First-principles data

Formula; Space group; Case; Functional; Formation energy per atom [eV/atom]
orthorhombic Al5 Co1 Ni2; Imm2; -; HSE06 hybrid DFT; -0.33
Pb8S5Se3; Cm; Cm order with 50% unlike pairs; PET-OMat-S (machine-learned potential); -0.55